Computed values

Within harmonic transition-state theory on r²SCAN+rVV10//rev-vdW-DF2, the reaction Ni(Me-amd)* → Ni* + Me-amd* on Al/Ni-terminated NiAl(110) (Me-amd: N,N'-dimethylacetamidinate) (remark: the same calculation in rev-vdW-DF2 missed its lab check on barriers; the saddle has no imaginary mode on a rigid slab) is found to have a log₁₀ of the forward rate constant kf (s⁻¹) at 200 °C of 7.1, a log₁₀ of the forward rate constant kf (s⁻¹) at 300 °C of 8.0, a log₁₀ of the forward rate constant kf (s⁻¹) at 400 °C of 8.6 and a 300 °C reverse rate constant per site at unit coverages, log10(k/s⁻¹) of 10.5.

Within harmonic transition-state theory on RPBE//rev-vdW-DF2, the reaction Ir(CH2CHCHCH2)(Cp)* → Ir(Cp)* + CH2CHCHCH2* on Ir(211) is found to have a log₁₀ of the forward rate constant kf (s⁻¹) at 200 °C of 12.0, a log₁₀ of the forward rate constant kf (s⁻¹) at 300 °C of 12.3, a log₁₀ of the forward rate constant kf (s⁻¹) at 400 °C of 12.4, a 300 °C reverse rate constant per site at unit coverages, log10(k/s⁻¹) of -7.9 and a log10 of the reactive uptake coefficient per gas-surface collision at T = 300 °C of 0.0.

Within harmonic transition-state theory on rev-vdW-DF2, the reaction SiBrI* → SiI* + Br* on Si-terminated tetragonal MoSi2(112) (remark: this method missed its lab check on barriers) is found to have a log₁₀ of the forward rate constant kf (s⁻¹) at 200 °C of 10.7, a log₁₀ of the forward rate constant kf (s⁻¹) at 300 °C of 11.0 and a log₁₀ of the forward rate constant kf (s⁻¹) at 400 °C of 11.2.

Within harmonic transition-state theory on rev-vdW-DF2, SiH2OC(CH3)(CHC(CH3)(O))* → acac* + SiH2* on Ru(10-15) (acac: acetylacetonate) (remark: this method missed its lab check on barriers; only an estimate, as no saddle converged) is found to have a log₁₀ of the forward rate constant kf (s⁻¹) at 200 °C of 9.7, a log₁₀ of the forward rate constant kf (s⁻¹) at 300 °C of 10.4, a log₁₀ of the forward rate constant kf (s⁻¹) at 400 °C of 10.8 and a 300 °C reverse rate constant per site at unit coverages, log10(k/s⁻¹) of 8.7.

Within harmonic transition-state theory on r²SCAN+rVV10//rev-vdW-DF2, the surface reaction Mo(CH2CHCH2)* + O* = Mo* + CH2CH(CH2)O* on the (110) facet of Mo (remark: the same calculation in rev-vdW-DF2 missed its lab check on barriers; only an estimate, as no saddle converged) is found to have a log10 of the site-normalized forward rate constant in s⁻¹ at unit coverages, 200 °C of -9.2, a log10 of the site-normalized forward rate constant in s⁻¹ at unit coverages, 300 °C of -5.3, a log10 of the site-normalized forward rate constant in s⁻¹ at unit coverages, 400 °C of -2.5 and a 300 °C reverse rate constant per site at unit coverages, log10(k/s⁻¹) of 11.5.

the C54-TiSi2(111) surface step Si2H6(a) → SiH3SiH2(a) + H(a) (Si-terminated, 3.7 N(CH3)2/nm² preadsorbed) (1.36 nm² cell) was studied in harmonic transition-state theory on RPBE//rev-vdW-DF2 (remark: an adsorbed state may be short-lived; it may split as it lands; the layer rearranges into a higher form than its reference, and a lower one may exist; the barrier may be far too high, as the top wasn't joined to the reactant; no saddle, as the path falls straight to the products; the reactant is unbound in this method, so this means little), where its log₁₀ of the forward rate constant kf (s⁻¹) at 200 °C equals -8.2, its log₁₀ of the forward rate constant kf (s⁻¹) at 300 °C equals -5.1 and its log₁₀ of the forward rate constant kf (s⁻¹) at 400 °C equals -2.8.

Within harmonic transition-state theory on RPBE//rev-vdW-DF2, the conversion of surface-bound Al(CH3)2 and RhCl3 into surface-bound Al(CH3)2Cl and RhCl2 on Rh(111) (remark: close to its periodic image, so may depend on the cell's size; only an estimate, as no saddle converged) is found to have a log10 of the site-normalized forward rate constant in s⁻¹ at unit coverages, 200 °C of 8.8, a log10 of the site-normalized forward rate constant in s⁻¹ at unit coverages, 300 °C of 9.3, a log10 of the site-normalized forward rate constant in s⁻¹ at unit coverages, 400 °C of 9.7 and a 300 °C reverse rate constant per site at unit coverages, log10(k/s⁻¹) of 10.0.

the reaction Al(N(CH3)2)Br2* → AlBr2* + N(CH3)2* on Al/Sc-terminated Al3Sc(111) was studied in harmonic transition-state theory on RPBE//rev-vdW-DF2, where its log₁₀ of the forward rate constant kf (s⁻¹) at 200 °C equals 4.8, its log₁₀ of the forward rate constant kf (s⁻¹) at 300 °C equals 6.3, its log₁₀ of the forward rate constant kf (s⁻¹) at 400 °C equals 7.4, its 300 °C reverse rate constant per site at unit coverages, log10(k/s⁻¹) equals 7.0 and its log10 of the reactive uptake coefficient per gas-surface collision at T = 300 °C equals -5.6.